r²SCAN predicts that the Rh-Co-Ru-Ni compound Rh₂CoRu₅Ni₄ (space group Cm, monoclinic) (remark: doubtful: the reference from which the result counts may be unsound) has a mixing enthalpy with respect to Amm2 RhCo₃Ni₂ and Amm2 RhRu₃Ni₂ of 18.43 meV per atom.